Simulation summary

## bare Rh(111), N atom (in CH3N; bonded to C, and to 3 Rh of the surface) of the adsorbed product of the step NMe2* → NMe* + CH3* (earlier: NMe2 is adsorbed alone), coverage 1.01 per nm²
PBEsol ΔSCF on r2SCAN+rVV10 geometries results
remark: its lab check passed, but had no case like this; the product may have lower forms
core-level N 1s binding energy (from the Fermi level, calibrated to one measured line): 398.32 eV

## bare (111)-oriented aluminum surface, ordered monolayer of the carboxylic acid C12H22O2 (R-COOH → RCOO* + ½ H2, R = undec-10-enyl), 3.63 molecules per nm², 1 per cell
optB88-vdW on rev-vdW-DF2 geometries results
remark: not checked against measurements; a thicker slab binds a little more weakly
reaction energy per molecule (from the uncoated surface and the gas, negative if favourable): -3.09 eV